DFT results

Task: estimate the CAM-B3LYP result for ordered Hg0.25Mg0.75Te (Amm2, orthorhombic).
Answer: calculated smallest direct gap 4.244 eV